We ran r2SCAN+rVV10 on one O2 molecule on free-standing monolayer 1H-MoS2 with one Mo vacancy (dissociated and chemisorbed) (remark: one such state, which may not be the lowest) and found that its largest shift in position of a sheet atom is 0.51 Å and its M_tot (spin) is 2 μ_B.

We ran r2SCAN+rVV10 on one CH4 molecule on free-standing monolayer h-BN with a pyrene-shaped 16-atom pore (four fused rings) whose 10 edge atoms are each terminated by one H (the relaxed defect's two sides differ, and one is called the upper, in its physisorption well on the way in from above) and found that its largest shift in position of a sheet atom is 0.37 Å and its M_tot (spin) is 0.00 μ_B.